Simulation summary

Formula & Symmetry & Case & Method & Mean electron mass [m_e] \\
\hline
Sc2InGaO6 & R3 & +1.5% uniaxial strain along [1-100] & r²SCAN & 0.44 \\